Calculations on a C atom (in C3H7ClSi; bonded to 2 H, C and Si) of reacted Si(nPr)Cl3 (split into C3H7ClSi (on Co) and 2 × Cl (on Co)) on pristine Co(0001) (adsorbed at a surface density of 1.19 × 10¹⁴ per cm²) with PBEsol ΔSCF on r2SCAN+rVV10 geometries (remark: not checked against measurements; other products may be lower) yield a core-level C 1s binding-energy shift (relative to C bonded to 2 H, C and Si in gaseous Si(nPr)Cl3, after adding the adsorbate-free surface's work function) of -1.65 eV.
With r2SCAN, we obtain for an O atom (bonded to 1 In, 1 Ga and 2 Zn; 3.83 Å from the defect) at an O vacancy holding two H (charge +2; as one H on metal and a hydroxyl; the missing O was bonded to 1 Ga and 3 Zn; nearest metals Zn at 1.8 Å, Zn at 1.9 Å, Zn at 2.7 Å, Ga at 3.1 Å and In at 3.4 Å) in InGaZnO$_4$ in the amorphous phase (remark: such values missed their lab check; a learned potential made the glass) a ¹⁷O NMR quadrupolar coupling parameter C_Q of 3.66 MHz and an asymmetry parameter of the nuclear quadrupole interaction of 0.22.
With ωB97M-V//ωB97X-D3(BJ), we obtain for gaseous MoO2Cl(NEtMe) (name: chloro(ethylmethylamido)dioxomolybdenum) (remark: not checked against measurements; the ion is at best metastable) an adiabatic ionisation energy of 8.91 eV.
Calculations on adsorbed NO on the (111) surface of platinum (simulation cell of 1.29 nm² in the surface plane) with harmonic free energies on optB88-vdW//rev-vdW-DF2 (remark: rough, and ignores reactions) yield a θ$_{eq}$ at 200 °C and 10 Pa NO of 9.3 per nm², a θ$_{eq}$ at 300 °C and 10 Pa NO of 4.7 per nm² and a θ$_{eq}$ at 400 °C and 10 Pa NO of 2.3 per nm².